Simulation summary

amorphous Ga-Zn-O with Ga:Zn = 1:1, Ga atom (bonded to 4 O at 1.80 to 1.87 Å), no defects, quench #1 | LAK on r2SCAN geometries (remark: such values missed their lab check; a learned potential made the glass) | C_Q (e²qQ/h) of ⁷¹Ga: 16.4 MHz
Si3Ge (P-4m2) with Sb on 12.5% of the Ge sites (1.5×10²¹ cm⁻³), ordered alloy, periodic array of neutral dopants, at the undoped r2SCAN lattice, no spin-orbit coupling | HSE06 on r2SCAN geometries (remark: not checked against measurements) | relative band velocity at EF (doped/undoped, with the dopant-array band-folding correction): 1.03 | band-unfolding weight on the Fermi surface: 98 % | proportion of the band's wavefunction weight on Sb sites at E = EF: 9.4 % | band weight on replaced host atom (undoped, at FS): 4.4 %
beta-Si3N4 (space group P63/m, No. 176), gold atom occupying a silicon lattice site | DD-RSH-CAM | distance between Au and its nearest neighbor N in the +3 charge state: 1.95 Å | Au off-site displacement, q = +3: 0.48 Å | distance between Au and its nearest neighbor N in the +1 charge state: 1.94 Å | Au off-site displacement, q = +1: 0.36 Å | distance between Au and its nearest neighbor N in the 0 charge state: 1.95 Å | Au off-site displacement, q = 0: 0.16 Å
bond scission in a free C3F3 molecule to form CF2 and C2F, parent molecule: trifluoropropargyl radical | r2SCAN-D4//ωB97X-D3(BJ) (remark: not checked against measurements) | BDE(0 K): 4.43 eV
α-cristobalite SiO2(101) with 4.9 single silanols per nm², reaction OH* + MeSO3H → O3SMe* + H2O (surface group's replacement), 1.63 nm² cell | transition-state theory on rev-vdW-DF2//r2SCAN+rVV10 (remark: not checked against measurements) | log10 k (s⁻¹) for barrier crossing from the adsorbed state, 300 °C: 3.4 | log10 k (s⁻¹) for barrier crossing from the adsorbed state, 400 °C: 4.7
the (10-14)[1-210] symmetric tilt grain boundary in hcp Os | DFT (PBEsol) (remark: not checked against measurements) | work of separation: 5.72 J/m²
wurtzite Al0.75Sc0.25N alloyed with Ga at 16.7% of the cation sites, (0001) monodomain film, in-plane biaxial strain -1%, a single quasi-random Al28Sc12Ga8N48 configuration | DFT-LDA (remark: not checked against measurements) | elastic stiffness coefficient c11 (Voigt notation): 331 GPa | elastic stiffness coefficient c12 (Voigt notation): 161 GPa | elastic stiffness coefficient c13 (Voigt notation): 136 GPa | elastic stiffness coefficient c33 (Voigt notation): 274 GPa | elastic stiffness coefficient c44 (Voigt notation): 90 GPa
Hf1 O4 Zr1 (space group Pc, No. 7), magnesium atom occupying a hafnium lattice site, net spin moment: 1 μB for charge -1, 0 μB for charge -2 | HISS (remark: one charge is never the lowest (negative U); such values missed their lab check) | classical (Franck-Condon) emission energy for radiative electron capture at charge -1: 3.25 eV | E_abs for electron photoemission to the conduction band from q = -2 (vertical): 6.34 eV
aqueous conversion of [Zr(O2)(OH)3(H2O)]⁻ (trigonal prismatic, singlet, ligand bound by 2 O) to [Zr(HO2)(OH)4]⁻ (trigonal prismatic, singlet, ligand bound by 1 O and 1 OH, protonated at coordinated O), balanced by liquid water; ligand, in any protonation state: peroxide | ωB97M-V/SMD//B3LYP-D4 with 12 explicit outer waters and a learned potential's vibrations (remark: not checked against measurements; unsure by about 10 kJ/mol) | standard Gibbs free energy change at 25 °C: 34.0 kJ/mol
Ir_W in free-standing monolayer 2H-WS2 | rev-vdW-DF2 (remark: not checked against measurements) | formation energy in the neutral charge state with chemical potentials from fcc Ir and bcc W: 4.15 eV
Ag adatom defect in free-standing monolayer h-BN | dielectric-dependent range-separated hybrid r2SCAN (remark: such values missed their lab check) | (+1/0) CTL above the VBM: 2.33 eV | vacuum-aligned ε(+1/0): -5.52 eV
TiSi2 (space group Fddd), C54 structure, axes b < a < c, in tension along [101], other stresses relaxed | RPBE (remark: the same calculation in r2SCAN missed its lab check) | ideal tensile strength σ_ideal at the first Cauchy stress maximum: 20.0 GPa
aqueous equilibrium [Co(H2O)6]²⁺ + P2O7⁴⁻ ⇌ [Co(P2O7)(H2O)4]²⁻ + 2 H2O, ligand, in any protonation state: pyrophosphate | r2SCAN-D4/SMD//B3LYP-D4 with no outer waters (remark: the same calculation in ωB97M-V/SMD missed its lab check; the method's mean absolute error on like measurements is 8.8 log units) | log10 of the stability constant at 25 °C: 28.9
amorphous phase of In-Ga-Zn-O with 5:1:3 cation stoichiometry, O atom (bonded to 3 In and 1 Zn at 2.02 to 2.22 Å), no defects, quench #2 | DFT (r2SCAN) (remark: such values missed their lab check; a learned potential made the glass) | ¹⁷O quadrupole coupling C_Q (eQV_zz/h): 2.78 MHz | electric field gradient asymmetry parameter: 0.37
the aqueous cleavage of the Zr-N bond of Zr(OH)3-NHZr(OH)3 (a cluster model of the oxidised surface of a nitride of Zr) by acid hydrolysis with H3O⁺, 3 further explicit waters, etchant at 1 mol/L, hydrolysis | r2SCAN-D4/SMD//B3LYP-D4 (remark: this method missed its lab check; rough, as its top isn't a saddle; the metal has fewer neighbors than in many solids, so may react far more easily than its film; the metal may hold too few waters; ωB97M-V's barriers on metals are below measured ones; forms with a further bridge, which can be much lower, were left out) | Gibbs free energy barrier at 25 °C (largest rise from the reactants or any preceding minimum): 48.3 kJ/mol | log10 of the pseudo-first-order Eyring rate constant per bond in s⁻¹ at 25 °C and 1 mol/L etchant: 4.3
clean GaN(10-10) surface, O atom (in C5H7O2; bonded to C, and to Ga of the surface; one of 2 alike) of reacted acetylacetone (enol) (split into C5H7O2 (on Ga) and H (on N)), coverage = 1.01/nm2 | HSE06 ΔSCF on r2SCAN+rVV10 geometries (remark: not checked against measurements; other products may be lower) | O 1s binding energy shift relative to O bonded to C in gas-phase acetylacetone: -0.58 eV
2-atom Ta cluster on a free-standing MoS2 monolayer with 1/16 of the top-layer S atoms removed | r2SCAN+rVV10 (remark: this method missed its lab check; reactions weren't searched for, so a lower one may exist) | energy of a surface-bond-breaking form relative to the ground-state intact form: -0.80 eV
bare (0001) surface of α-Al2O3, surface Al atom (bonded to 5 O; 1.5 Å below the adsorbate-free surface's top heavy atom) beside reacted SiHMe3 (split into C2H7Si (on Al and O) and CH3 (on Al)), coverage = 0.73/nm2 | r2SCAN on r2SCAN+rVV10 geometries (remark: other products may be lower) | atoms-in-molecules (AIM) charge on Al in the ground state: 2.51 e | Bader charge of Al with the core hole (hole charge included): 2.95 e
ceria (CeO2) (space group Fm-3m), Ba on Ce's site | DD-RSH-CAM | distance between Ba and its nearest neighbor O in the +2 charge state: 2.56 Å | Ba off-site displacement, q = +2: 0.06 Å | distance between Ba and its nearest neighbor O in the 0 charge state: 2.56 Å | Ba off-site displacement, q = 0: 0.12 Å | distance between Ba and its nearest neighbor O in the -2 charge state: 2.59 Å | Ba off-site displacement, q = -2: 0.00 Å
isolated system of one neutral hydrogen atom and one neutral calcium atom, lowest-energy electronic solution found, head-on encounter, energy as ECM | scalar-relativistic LDA (remark: not checked against measurements) | turning-point distance for a collision energy of 1 eV: 1.275 Å | turning-point distance for a collision energy of 3 eV: 1.153 Å | turning-point distance for a collision energy of 10 eV: 0.917 Å | turning-point distance for a collision energy of 30 eV: 0.669 Å | turning-point distance for a collision energy of 100 eV: 0.4424 Å | turning-point distance for a collision energy of 300 eV: 0.2716 Å
M-phase (P21/c) ZrO2 (010) film with 6 layers of metal ions and vacuum on both sides, with 4 adsorbed H2O per face in a 27 Å² surface unit cell | r2SCAN on r2SCAN+rVV10 geometries (remark: not checked against measurements; some molecules are loosely bound and turn easily; sensitive to the arrangement of H) | magnitude of the vacuum-level step across the film: 0.02 eV
gas-phase dissociative ionization e⁻ + Ta(NtBu)H3 → Ta(NtBu)H2 + H⁺ + 2 e⁻ | B2GP-PLYP-D3(BJ)//ωB97X-D3(BJ) (remark: not checked against measurements) | thermodynamic threshold (T = 0 K): 16.96 eV
the gas-phase ion-pair formation e⁻ + Hf(O)H2 → HfH2⁺ + O⁻ + e⁻ | PBE0-D3(BJ)//ωB97X-D3(BJ) (remark: not checked against measurements) | thermodynamic threshold (T = 0 K): 13.43 eV
atomic Br adsorbed on bare TiN(100), coverage 0.86 per nm² | r2SCAN+rVV10 (remark: this method missed its lab check) | energy of adsorption, negative when adsorption is favorable: -3.78 eV | adsorption energy with respect to 1/2 Br2(g): -2.61 eV
gaseous InMe(O2CH), name: (formato)(methyl)indium | ωB97X-D3(BJ) | In Hirshfeld charge: 0.49 e | net Hirshfeld charge on the Me ligand: -0.13 e | Hirshfeld charge on the formato ligand: -0.36 e | spin population (Hirshfeld) of the indium atom: 0.69 | integrated Hirshfeld spin density on the methyl group: 0.23 | Hirshfeld spin population on the formato ligand: 0.08
the reaction MoO2Cl2* + H* → MoO2Cl* + HCl* on Mo/Si-terminated tetragonal MoSi2(110) | rev-vdW-DF2 (remark: this method puts whole depositions too far uphill) | reaction energy with each species adsorbed separately: 1.24 eV
gaseous Ta(NEt)I3, name: (ethylimido)triiodotantalum | ωB97M-V without VV10//ωB97X-D3(BJ) | dipole moment: 2.02 D
Co(CO)3(NO)/Co(0001), clean surface, non-dissociative adsorption, θ = 1.19 nm⁻² | r2SCAN+rVV10 | net atoms-in-molecules (Bader) charge on the adsorbate: -1.06 e | ΔΦ_ads: 0.33 eV | absolute Hirshfeld spin moment of the adsorbate: 0.44 Bohr magnetons
solid Zn(C8H14NO)2 (C8H14NO has SMILES CCCN=C(C)C=C(C)[O-]), molecular crystal, C2, Z = 2 (primitive cell) | rev-vdW-DF2 | dens.: 1.346 g cm⁻³ | length of the crystallographic unique axis: 5.681 Å
N_O in amorphous In-Ga-Zn-O (In:Ga:Zn = 4:2:3), first shell of the O site before the defect is introduced: Zn at 1.94 Å, In at 2.12, 2.24 and 2.28 Å | DD-PBE0 (remark: a learned potential made the glass; not checked against measurements, and a related check on crystals missed; one site in one model) | (+1/-1) CTL below the CBM: 1.17 eV | (+1/-1) CTL above the VBM: 1.78 eV
an extra In atom in amorphous Si4O5N2, charge +1, mean over cells | DD-PBE0 on r2SCAN geometries (remark: not checked against measurements; a learned potential made the glass) | activation barrier for moving 10 Å from the ground-state site: 2.26 eV
single Ni atom on free-standing graphene with an O-doped divacancy (4 rim C atoms replaced by O) | HSE06+rVV10 on r2SCAN+rVV10 geometries (remark: the same calculation in r2SCAN+rVV10 missed its lab check) | E_sheet + E_free atom − E_sheet+atom at the most stable site: 1.23 eV | most favourable site energy, adatom on the perfect sheet taken as zero: -0.66 eV